DFT results

formula; case; method; remark; result
a-InZnO (In:Zn = 5:1); mean spectrum of 8 random O atoms, pristine, quenched model 6, 1 eV broadening, energies calibrated against the measured ZnO peak; LAK with a full core hole on r2SCAN geometries; "not checked against measurements; a learned potential made the glass"; "absolute height of the 1st of 2 peaks in the oxygen K-edge absorption spectrum 1.01 Mb; maximum cross-section σ_max of O K-edge absorption peak 2 of 2 0.68 Mb"
non-crystalline In–Ga–Zn oxide with [In]:[Ga]:[Zn] = 4:1:1; O atom (neighbours Zn at 1.97 Å (which has 4 O), In at 2.10 Å (6 O), In at 2.11 Å (6 O), In at 2.39 Å (6 O)), quenched structure 7 without defects, reorganized into a lower-energy form, spectrum broadened by 1 eV, energy scale aligned using the measured ZnO peak; r2SCAN with a full core hole; "not checked against measurements; a learned potential made the glass"; "absolute height of the 1st of 2 peaks in the oxygen K-edge absorption spectrum 1.04 Mb; maximum cross-section σ_max of O K-edge absorption peak 2 of 2 0.69 Mb"
non-crystalline In–Ga–Zn oxide with [In]:[Ga]:[Zn] = 2:1:3; O atom (neighbours In at 2.03 Å (which has 6 O), In at 2.08 Å (5 O), In at 2.08 Å (6 O)), pristine, quenched model 4, 1 eV broadening, energies calibrated against the measured ZnO peak; LAK with a full core hole on r2SCAN geometries; "not checked against measurements; a learned potential made the glass"; "absolute height of the 1st of 2 peaks in the oxygen K-edge absorption spectrum 1.05 Mb; maximum cross-section σ_max of O K-edge absorption peak 2 of 2 0.77 Mb"
a-GaZnO (Ga:Zn = 5:1); O atom (neighbours Ga at 1.84 Å (which has 4 O), Ga at 1.89 Å (5 O), Zn at 2.02 Å (5 O)), pristine, quenched model 8, 1 eV broadening, energies calibrated against the measured ZnO peak; LAK with a full core hole on r2SCAN geometries; "not checked against measurements; a learned potential made the glass"; oxygen K-shell absorption cross-section σ at the spectrum's only peak 1.20 Mb
amorphous InGaZnO4 of low density (5.53 g/cm³); "O atom (neighbours Ga at 1.85 Å (which has 4 O), Zn at 2.06 Å (5 O), In at 2.18 Å (5 O); 1.74 Å from the defect) at an O vacancy (charge +2; the missing O was bonded to 2 In and 2 Zn; nearest metals In at 2.0 Å, Zn at 2.5 Å, In at 2.6 Å, Zn at 3.1 Å and Zn at 3.3 Å), 1 eV broadening, energy scale calibrated to ZnO's measured peak"; r2SCAN with a full core hole; "not checked against measurements; a learned potential made the glass; includes a lasting rearrangement of the glass"; "absolute height of the 1st of 3 peaks in the oxygen K-edge absorption spectrum 1.27 Mb; maximum cross-section σ_max of O K-edge absorption peak 2 of 3 0.49 Mb; O K-edge XAS peak height (absolute cross section, 3rd of 3 peaks) 0.46 Mb"
amorphous In-Ga oxide (In:Ga = 1:5); "O atom (of a hydroxyl; neighbours Ga at 1.89 Å (which has 4 O), Ga at 1.90 Å (4 O); H at 1.018 Å; 1.02 Å from the defect) at interstitial H (charge +1; as a hydroxyl; nearest metals Ga at 2.3 Å, Ga at 2.5 Å, Ga at 2.6 Å, Ga at 3.0 Å and Ga at 3.2 Å), 1 eV broadening, energy scale calibrated to ZnO's measured peak"; LAK with a full core hole on r2SCAN geometries; "not checked against measurements; a learned potential made the glass"; "absolute height of the 1st of 2 peaks in the oxygen K-edge absorption spectrum 0.92 Mb; maximum cross-section σ_max of O K-edge absorption peak 2 of 2 1.82 Mb"
a-GaZnO (Ga:Zn = 1:1); O atom (neighbours Ga at 1.86 Å (which has 4 O), Ga at 1.89 Å (4 O), Ga at 1.89 Å (4 O)), pristine, quenched model 6, 1 eV broadening, energies calibrated against the measured ZnO peak; r2SCAN with half a core hole; "not checked against measurements; a learned potential made the glass"; "absolute height of the 1st of 2 peaks in the oxygen K-edge absorption spectrum 1.03 Mb; maximum cross-section σ_max of O K-edge absorption peak 2 of 2 1.33 Mb"
a-InGaO (In:Ga = 2:1); O atom (neighbours Ga at 1.92 Å (which has 5 O), In at 2.09 Å (5 O), In at 2.18 Å (6 O)), pristine, quenched model 4, 1 eV broadening, energies calibrated against the measured ZnO peak; LAK with a full core hole on r2SCAN geometries; "not checked against measurements; a learned potential made the glass"; "absolute height of the 1st of 2 peaks in the oxygen K-edge absorption spectrum 0.79 Mb; maximum cross-section σ_max of O K-edge absorption peak 2 of 2 0.96 Mb"
a-InGaO (In:Ga = 1:1); O atom (neighbours Ga at 1.86 Å (which has 5 O), In at 2.09 Å (5 O), In at 2.19 Å (6 O)), pristine, quenched model 5, 1 eV broadening, energies calibrated against the measured ZnO peak; r2SCAN with half a core hole; "not checked against measurements; a learned potential made the glass"; "absolute height of the 1st of 2 peaks in the oxygen K-edge absorption spectrum 0.82 Mb; maximum cross-section σ_max of O K-edge absorption peak 2 of 2 1.01 Mb"
a-GaZnO (Ga:Zn = 1:2); "O atom (of a hydroxyl; neighbours Zn at 1.96 Å (which has 4 O), Zn at 2.02 Å (4 O), Zn at 2.27 Å (4 O); H at 0.990 Å; 0.99 Å from the defect) at interstitial H (charge +1; as a hydroxyl; nearest metals Zn at 2.3 Å, Zn at 2.5 Å, Ga at 2.6 Å, Zn at 2.8 Å and Ga at 2.9 Å), broadened by 1 eV, energy scale aligned to the experimental peak of ZnO"; r2SCAN with a full core hole; "not checked against measurements; a learned potential made the glass; includes a lasting rearrangement of the glass"; oxygen K-shell absorption cross-section σ at the spectrum's only peak 1.55 Mb
non-crystalline In–Ga–Zn oxide with [In]:[Ga]:[Zn] = 3:2:1; O atom (neighbours Ga at 1.82 Å (which has 4 O), In at 2.08 Å (6 O), In at 2.14 Å (6 O)), pristine, quenched model 1, 1 eV broadening, energies calibrated against the measured ZnO peak; r2SCAN with half a core hole; "not checked against measurements; a learned potential made the glass"; "absolute height of the 1st of 4 peaks in the oxygen K-edge absorption spectrum 0.84 Mb; maximum cross-section σ_max of O K-edge absorption peak 2 of 4 0.85 Mb; O K-edge XAS peak height (absolute cross section, 3rd of 4 peaks) 1.02 Mb; O K-edge absorption cross section at the 4th of 4 peaks 0.39 Mb"
a-InZnO (In:Zn = 1:2); "O atom (neighbours Zn at 1.98 Å (which has 4 O), In at 2.06 Å (5 O), In at 2.10 Å (5 O); 2.53 Å from the defect) at an O vacancy (charge 0; the missing O was bonded to 2 In and 2 Zn; nearest metals In at 2.0 Å, Zn at 2.0 Å, Zn at 2.1 Å, In at 2.4 Å and Zn at 3.4 Å), broadened by 1 eV, energy scale aligned to the experimental peak of ZnO"; r2SCAN with half a core hole; "not checked against measurements; a learned potential made the glass; it may ionize in a larger cell"; "absolute height of the 1st of 3 peaks in the oxygen K-edge absorption spectrum 1.03 Mb; maximum cross-section σ_max of O K-edge absorption peak 2 of 3 0.83 Mb; O K-edge XAS peak height (absolute cross section, 3rd of 3 peaks) 0.66 Mb"
amorphous In-Ga oxide (In:Ga = 3:1); O atom (neighbours Ga at 1.81 Å (which has 4 O), Ga at 1.87 Å (5 O), In at 2.20 Å (6 O)), defect-free, quenched sample 5, 1 eV broadening, energy scale calibrated to ZnO's measured peak; r2SCAN with a full core hole; "not checked against measurements; a learned potential made the glass"; "absolute height of the 1st of 3 peaks in the oxygen K-edge absorption spectrum 1.18 Mb; maximum cross-section σ_max of O K-edge absorption peak 2 of 3 0.76 Mb; O K-edge XAS peak height (absolute cross section, 3rd of 3 peaks) 0.77 Mb"